With MACE-MPA-0 (machine-learned potential), we obtain for FeCuPd8Pt (Cm, no. 8) a B0 of 167 GPa. Calculations on MgY3Pd2CuAl2 (Amm2) with PET-MAD-S 1.6 (machine-learned potential) yield a B0 of 73 GPa. With MACE-MPA-0 (machine-learned potential), we obtain for AgIn4 (I4/mmm, no. 139) a B0 of 39 GPa. With SevenNet-l3i5 (machine-learned potential), we obtain for SrCaSeS3 (Aem2, no. 39) a B0 of 44 GPa. With PET-OMat-S (machine-learned potential), we obtain for SnGe2SiS8 (P2, no. 3) a B0 of 17 GPa. With DFT (r2SCAN), we obtain for Ca2MnO3 (Immm, no. 71) a B0 of 129 GPa. Calculations on BaSrCuSi2O7 (P21, no. 4) with hybrid DFT (HSE06) yield a B0 of 92 GPa. Calculations on HfPtPdCu (I-4m2, no. 119) with PET-MAD-S 1.6 (machine-learned potential) yield a B0 of 176 GPa. Calculations on FeIr2Ni (I-4m2, no. 119) with SevenNet-l3i5 (machine-learned potential) yield a B0 of 305 GPa. With PET-OMAD-S+D3(BJ) (machine-learned potential), we obtain for InAlS2Se (Cmc21, no. 36) a B0 of 36 GPa. With rVV10, we obtain for Ta2Te3 (P21/m, no. 11) a B0 of 39 GPa. With DFT (PBEsol), we obtain for PdNiSn4 (P4/mmm) a B0 of 93 GPa. Calculations on Ba3Mg2Zn (P4/mmm, no. 123) with DFT (PBEsol) yield a B0 of 20 GPa. With DFT (PBEsol), we obtain for ScIrCoSn (F-43m, no. 216) a B0 of 175 GPa. Calculations on ScZrSe3 (P-6c2, no. 188) with DFT (PBEsol) yield a B0 of 47 GPa. With MACE-MPA-0 (machine-learned potential), we obtain for Sc2Ni2Si (C2/c, no. 15) a B0 of 111 GPa. With rev-vdW-DF2, we obtain for ZrS3 (P21/m, no. 11) a B0 of 42 GPa. Calculations on V8Co3Pd9 (Cm) with PET-OMat-S (machine-learned potential) yield a B0 of 157 GPa. Calculations on Pt4Ni3Pd3Cu2 (I4/mmm, no. 139) with DFT (PBEsol) yield a B0 of 223 GPa. Calculations on Y2Co2In (C2/c, no. 15) with DFT (PBEsol) yield a B0 of 96 GPa. Calculations on CaAuCuGe2 (I-4m2, no. 119) with DFT (PBEsol) yield a B0 of 86 GPa. With DFT (PBEsol), we obtain for BaSrCaLaTe4 (P2/m, no. 10) a B0 of 42 GPa. With DFT (PBEsol), we obtain for MgPd2Zn (P4/mmm) a B0 of 134 GPa. With DFT (PBEsol), we obtain for MoRh3Al2 (P4/mmm) a B0 of 240 GPa. Calculations on TiNb2Si5Ge (C2) with PET-OMat-S (machine-learned potential) yield a B0 of 158 GPa. Calculations on Pt6Ni5Si (Cmmm) with PET-OMat-S (machine-learned potential) yield a B0 of 216 GPa. With MACE-MPA-0 (machine-learned potential), we obtain for MgCd2Hg2Se5 (I-4m2, no. 119) a B0 of 39 GPa. Calculations on FeCoPt4Ni3 (Cm, no. 8) with PET-OMat-S (machine-learned potential) yield a B0 of 170 GPa. With PET-OMAD-S (machine-learned potential), we obtain for WMoGe2 (P-6m2, no. 187) a B0 of 197 GPa. Calculations on Co3Pd4Ni (P-6m2, no. 187) with DFT (PBEsol) yield a B0 of 211 GPa. With GFN1-xTB (tight binding), we obtain for Pb4SeTe3 (Cmmm) a B0 of 96 GPa. Calculations on Ag8Sb (I4/mmm, no. 139) with DFT (PBEsol) yield a B0 of 110 GPa.